Calculated properties

With r2SCAN on a learned potential's geometries, we obtain for one additional H atom incorporated in an amorphous Ta$_{50}$C$_{25}$N$_{25}$ matrix (average over simulation cells) (remark: a learned potential made the glass; too high, as those sites weren't relaxed in DFT) a median energy of its other sites above the most stable of 1.49 eV.
Calculations on one additional S atom incorporated in an amorphous TiN matrix (average over simulation cells) with r2SCAN on a learned potential's geometries (remark: a learned potential made the glass; too high, as those sites weren't relaxed in DFT) yield a median energy of its other sites above the most stable of 4.95 eV.